First-principles data

We ran r2SCAN meta-GGA on Ba3 Ir2 Si4 in C2/m and found that its average Bader volume of Ba is 28.2 Å^3, its average Bader volume of Ir is 29.9 Å^3 and its average Bader volume of Si is 19.9 Å^3.